DFT results

At the DFT (PBEsol) level, IrNiTa10 (space group P-1) (remark: doubtful: the cell and its end members may not have kept one structure) shows a mixing energy relative to Ta5Ir and Ta5Ni in the C2/m structure of -1.500 meV per atom.